First-principles data

When CaFe8In4V2O24 (C2/m, #12) is calculated with r²SCAN+U, the mean atomic volume is 12.1 A^3/atom.